formula	system	theory	remark	core-level Hf 4f7/2 binding-energy shift (relative to the substrate's own line) [eV]
clean monoclinic HfO2(001) surface	surface Hf atom (bonded to 4 O, and to 2 Cl of the adsorbate; 0.8 Å below the adsorbate-free surface's top heavy atom) beside intact adsorbed HfCl4, surface coverage 0.95 nm⁻²	PBEsol ΔSCF on r²SCAN+rVV10 geometries	its lab check passed, but had no case like this; the surface is metastable, as it has a lower form; partly dissociated, with a bond stretched by over 18%; a bond of the surface opens; less sure for a transition metal in a compound	0.28